Computed values

crystal	symmetry	case	theory	remark	result
Na2TlPO4	I-42m	(100) facet, film thickness 14.1 Å	HLE17	-	electron affinity 3.64 eV
B2 RhAl	Pm-3m	substitutional Ru on the Al site (Ru(Al)), dopant: Ru, 6.25%	HSE06	doubtful	net spin moment of the cell 2.703 μB; largest spin moment on one atom 1.551 μB
Zn4Ga6Al5In	C2/m	-	PBEsol	-	density of states within about 0.4 eV of the Fermi level 0.359 states/eV per atom; energy of mixing from Zn2Ga3Al3 and Zn2Ga3In3 in the Immm structure 18.79 meV/atom
Sr2CuO2Br	R-3m	(11-20) facet, film thickness 4.0 Å	r2SCAN+SOC	-	calculated smallest direct gap 1.926 eV